Simulation summary

| Crystal | Symmetry | System | Functional | Result |
|---|---|---|---|---|
| Cs2Rb3H5 | C2/m | - | HSE06 | theoretical bandgap energy 3.66 eV |
| TaFePtPd | I-4m2 | - | PBEsol | magnetic moment 0.46 μB per atom |
| PtPdCoNi3 | R3m | - | PET-OMat-S (machine-learned potential) | Debye temperature derived from elastic moduli 341.4 K |
| CdSiP2 | I-42d | +1% biaxial strain in the (100) plane | r2SCAN | energy difference ΔE with respect to the unstrained lattice 1.602 meV atom⁻¹; mean in-plane stress σ_∥ (positive = tensile) 1.199 GPa |